At the BEEF-vdW level, BiCd₄Na₄P₂Sb in Pm (+1.12% shear strain between [100] and [010]) shows a strain energy per atom of 0.182 meV/atom and a shear stress τ of 0.188 GPa.